First-principles data

## CuIn₄AlS₈ (P4̄2m, tetragonal)
r²SCAN results
remark: without LO-TO splitting
highest zone-center phonon frequency: 442 cm-1

## HfSn2S6 (R-3), at 1.5 GPa
PET-OMAD-S+D3(BJ) (machine-learned potential) results
remark: without LO-TO splitting
highest zone-center phonon frequency: 338 cm-1

## dimanganese arsenide (P4/nmm, tetragonal)
GGA-PBEsol results
remark: without LO-TO splitting
highest zone-center phonon frequency: 332 cm-1

## CaCu₂P₄ (I4/mmm, tetragonal)
SevenNet-0 (machine-learned potential) results
remark: without LO-TO splitting
highest zone-center phonon frequency: 417 cm-1

## Sc₂Si (I4/mcm, tetragonal)
GGA-PBEsol results
remark: without LO-TO splitting
highest zone-center phonon frequency: 309 cm-1

## IrPtSi₂ (Pmn2₁, orthorhombic)
SevenNet-l3i5 (machine-learned potential) results
remark: without LO-TO splitting
highest zone-center phonon frequency: 391 cm-1

## NiCoO₂ (R3̄m, rhombohedral), +2.4% biaxial strain in the (0001) plane
GGA-PBEsol results
remark: without LO-TO splitting
highest zone-center phonon frequency: 724 cm-1

## Li2LaS3 (P-3m1)
r²SCAN results
remark: without LO-TO splitting
highest zone-center phonon frequency: 268 cm-1

## In₄S₄TeSe (Imm2, orthorhombic)
GGA-PBEsol results
remark: without LO-TO splitting
highest zone-center phonon frequency: 337 cm-1

## CsZn₄BiAs₂ (P4/mmm, tetragonal), +2% uniaxial strain along [001], other dimensions held
GGA-PBEsol results
remark: without LO-TO splitting
highest zone-center phonon frequency: 208 cm-1

## CaRu₂C₂ (Fddd, orthorhombic)
GGA-PBEsol results
remark: without LO-TO splitting
highest zone-center phonon frequency: 844 cm-1

## GaSc2In2N5 (C2/m)
r²SCAN results
remark: without LO-TO splitting
highest zone-center phonon frequency: 620 cm-1